Crystal & System & Theory & Remark & Result \\
\hline
freestanding (112)-oriented tetragonal HfO₂ (P42/nmc) thin film with a thickness of 8 cation layers & Miller indices referred to a 3.6 × 3.6 × 5.2 Å cell, NH substituted for O, 1 per 36 Å² surface cell on each side & r2SCAN+rVV10 & not checked against measurements; it may have no barrier to the lower form; only metastable & film-interior average bond length of nitrogen bound to 4 cations 2.12 Å; film-interior average Bader charge of nitrogen bonded to 4 cations -1.64 e \\
the reaction Al(CH3)3Cl* + ZrCl3* → Al(CH3)2Cl* + Zr(CH3)Cl3* on Al-terminated D023-ZrAl3(110) & - & r2SCAN+rVV10//rev-vdW-DF2 & this method puts whole depositions too far uphill & ΔE of reaction with adsorbates at infinite separation -1.36 eV \\
the first intermediate in the aqueous cleavage of the Ge-Si bond of Ge(SiH3)(OH)2-SiH3 (a cluster model of SiGe) by water & 4 further explicit waters, in pure water, associative path; at this point: adduct & ωB97M-V/SMD//B3LYP-D4 & - & Ge-Si WBO (bond to leaving group) 0.93; IAO atomic charge at the Ge centre 0.85 e; intrinsic atomic orbital (IAO) charge of the departing silicon 0.40 e \\
orthorhombic antipolar Hf₀.₅Zr₀.₅O₂ (space group No. 61, Pbca) containing magnesium on 6.25% of its cation sites and charge-balancing oxygen vacancies on 3.12% of its O sites & coherent with the (111) plane of the polar phase at +2% biaxial strain, in its own most stable orientation, one SQS supercell (Hf₁₅Zr₁₅Mg₂O₆₂) & DFT-r2SCAN & not checked against measurements & smallest of the three pseudocubic lattice parameters 5.069 Å; b_pc (a_pc ≤ b_pc ≤ c_pc) 5.143 Å; longest pseudocubic lattice constant 5.260 Å \\
amorphous SiO₂ with 4.1 OH/nm² & band of the C-C stretch of CH bonded to two C and Ru (the lower in wavenumber of 2 such; one mode per cell) at the reacting site before the step O-H* + O-Ru(C5H5)* → (O)2Ru* + CpH (earlier: RuCp2 binds at O-H and loses Cp as CpH), cell area 1.5 nm² & r2SCAN+rVV10 & one small patch, and a learned potential made the glass & mean bond length ⟨r⟩ of the stretching bonds 1.435 Å; k_∥ (Cartesian, interatomic, along the bond) 27.5 eV/Å²; contribution of the assigned motion to the band 77 % \\
alpha-alumina & Zn_Al–Hᵢ center, spin-polarized, total moment 0 μB at charge state 0 and 1 μB at charge state -1, not the lowest-energy structure but a metastable one at charge state -1 & DFT-r2SCAN & one charge is never the lowest (negative U); one vibration describes it poorly; such values missed their lab check & Huang-Rhys parameter for charge state 0, from the relaxed geometry of charge state -1 39; effective mode energy in charge state 0, one-dimensional 0/-1 configuration coordinate 111 meV; effective mode energy in charge state -1, one-dimensional 0/-1 configuration coordinate 59 meV; luminescence band width at 0 K for capture of a hole by the defect with charge -1 0.64 eV \\
B on an interstitial site of the Si-terminated NiSi₂(111) / N-terminated TiN(111) coincidence interface & 1 solute per 0.88 nm², 7:12 surface unit cell match, twist angle 10.9°, TiN strain -2.8% and -2.8% & DFT-r2SCAN & not checked against measurements; an idealized interface, with no sites tried inside the TiN; the conductor would break within itself first; the fracture surfaces are metastable & free-surface segregation energy from an interstitial site in bulk NiSi₂ (negative if bound), solute on the NiSi₂ fracture surface -3.17 eV \\
reaction Rh(Me-amd)(CO)2(g) + 2 H2O(g) → Rh(s) + CH3NC(CH3)NCH2(g) + 2 CO2(g) + 5/2 H2(g) & Me-amd: N,N'-dimethylacetamidinate & CCSD(T) with measured sublimation enthalpies & - & change in enthalpy on reaction, ΔH, at 298 K 0.83 eV \\